First-principles data

acid–base equilibrium [Cu(NH3)(H2O)4]²⁺ ⇌ H⁺ + [Cu(NH3)(OH)(H2O)3]⁺ in aqueous medium | PBE0-D3(BJ)/SMD//B3LYP-D4 with no outer waters and a literature proton hydration energy (remark: the same calculation in ωB97M-V/SMD missed its lab check; the method's mean absolute error on like measurements is 4.1 log units) | pKa at 25 °C: 6.4
CH3NCH* → CH3N* + CH* on Si-terminated C54-TiSi2(111) | RPBE//rev-vdW-DF2 (remark: the surface itself rearranges) | activation barrier from the adsorbed reactant: 0.96 eV
amorphous InGaZnO4 of low density (5.24 g/cm³), Ga atom (bonded to 4 O at 1.81 to 1.85 Å) (the lower in coupling of 2 such), defect-free, quenched sample 8 | HSE06 on r²SCAN geometries (remark: such values missed their lab check; a learned potential made the glass) | quadrupole coupling C_Q of ⁷¹Ga: -7.8 MHz
Cl occupying the oxygen site in amorphous 2:1:1 In-Ga-Zn oxide, charge +1, as a chloride ion, with Cl bonded to In at 2.53 Å, In at 2.57 Å, In at 2.88 Å | r2SCAN (remark: a learned potential made the glass) | highest harmonic wavenumber of the defect's atoms, with the host held: 255 cm-1 | Bader charge of that Cl: -0.63 e